## WMo3N4 (space group C2/m), -3% uniaxial strain along [010]
DFT (PBEsol) results
DOS within ~0.2 eV of EF: 0.453 states/eV per atom
E_strain: 15.60 meV atom⁻¹
axial stress under uniaxial loading (tensile positive): -16.62 GPa

## TiTaN2 (space group P-3m1), at 15 GPa
LAK results
DOS within ~0.2 eV of EF: 0.496 states/eV per atom
mean Fermi speed: 3.799 10⁵ m/s

## hafnium monosilicide (HfSi) (space group No. 65)
revPBE results
DOS within ~0.2 eV of EF: 0.467 states/eV per atom
mean Fermi speed: 5.015 10⁵ m/s

## W3GaN (space group No. 221)
DFT (PBEsol) results
DOS within ~0.2 eV of EF: 0.481 states/eV per atom

## MnFePt2Ni4 (space group No. 12), [001] axis strained uniaxially by +2.25%
RPBE results
DOS within ~0.2 eV of EF: 0.717 states/eV per atom
near-EF spin polarization: -44.41 %
largest local magnetic moment (spin contribution): 3.493 μB

## MoReSe4 (space group No. 187)
DFT (PBEsol) results
DOS within ~0.2 eV of EF: 0.551 states/eV per atom

## VNiF (space group No. 160), -0.75% (0001) biaxial strain
DFT (PBE) results
DOS within ~0.2 eV of EF: 0.962 states/eV per atom
mean Fermi speed: 2.620 10⁵ m/s
E_strain: 1.357 meV atom⁻¹
mean in-plane stress σ∥ (positive = tensile): -2.325 GPa

## CdI2-type platinum(IV) selenide, +1.6% (0001) biaxial strain
PBE+D3(BJ) results
DOS within ~0.2 eV of EF: 0.241 states/eV per atom
E_strain: 6.033 meV atom⁻¹
mean in-plane stress σ∥ (positive = tensile): 3.030 GPa

## FeCoPtNi (space group No. 47), -1% (001) biaxial strain
DFT (PBEsol) results
DOS within ~0.2 eV of EF: 0.741 states/eV per atom
mean Fermi speed: 3.608 10⁵ m/s
near-EF spin polarization: -45.35 %
largest local magnetic moment (spin contribution): 2.893 μB

## tantalum disilicide (TaSi2) (space group No. 139)
DFT (PBE) results
DOS within ~0.2 eV of EF: 0.282 states/eV per atom

## Ce3Ga (space group No. 221), 2 GPa
PBE+SOC results
DOS within ~0.2 eV of EF: 2.738 states/eV per atom
mean Fermi speed: 1.476 10⁵ m/s

## α-manganous sulfide (space group No. 225), at the lattice parameters of MgS
DFT (PBEsol) results
DOS within ~0.2 eV of EF: 0.467 states/eV per atom
mean Fermi speed: 4.915 10⁵ m/s
near-EF spin polarization: 11.19 %
largest local magnetic moment (spin contribution): 4.273 μB
lab value: unstrained MnS (α, Fm-3m): ordered moment 5 μB (for Mn, 4.2 K)

## NaSb (space group No. 123)
DFT (PBEsol) results
DOS within ~0.2 eV of EF: 0.305 states/eV per atom
mean Fermi speed: 11.76 10⁵ m/s

## In2BSb3 (space group No. 44)
DFT (PBEsol) results
DOS within ~0.2 eV of EF: 0.083 states/eV per atom

## Hf2ZrTiN4 (space group P2/m), -1% biaxial strain in the (100) plane
SCAN results
DOS within ~0.2 eV of EF: 0.339 states/eV per atom

## MnCoNi2 (space group No. 47), -0.8% (001) biaxial strain
DFT-LDA results
remark: not the ground state
DOS within ~0.2 eV of EF: 1.682 states/eV per atom
mean Fermi speed: 1.752 10⁵ m/s
near-EF spin polarization: -0.07 %
largest local magnetic moment (spin contribution): 1.300 μB

## antifluorite Be2Si
DFT-LDA results
DOS within ~0.2 eV of EF: 0.135 states/eV per atom

## 1T-tantalum(IV) selenide, 2 GPa
DFT-LDA results
DOS within ~0.2 eV of EF: 0.455 states/eV per atom
mean Fermi speed: 6.218 10⁵ m/s

## Cd3PAs (space group No. 67)
DFT-LDA results
DOS within ~0.2 eV of EF: 0.251 states/eV per atom

## HfV3 (space group No. 47), at the lattice parameters of HfTi3
DFT (PBE) results
DOS within ~0.2 eV of EF: 1.819 states/eV per atom
mean Fermi speed: 1.834 10⁵ m/s

## Nb2VN3 (space group No. 71)
r2SCAN meta-GGA results
DOS within ~0.2 eV of EF: 0.390 states/eV per atom
near-EF spin polarization: 21.32 %
largest local magnetic moment (spin contribution): 1.873 μB

## HfV2Nb2N5 (space group R3m)
DFT (PBEsol) results
DOS within ~0.2 eV of EF: 0.590 states/eV per atom

## TiW4Ru5 (space group No. 123), +1.6% (001) biaxial strain
r2SCAN meta-GGA results
DOS within ~0.2 eV of EF: 0.838 states/eV per atom
mean in-plane stress σ∥ (positive = tensile): 6.599 GPa

## HfVN2 (space group No. 166)
TPSS results
DOS within ~0.2 eV of EF: 0.477 states/eV per atom
mean Fermi speed: 4.305 10⁵ m/s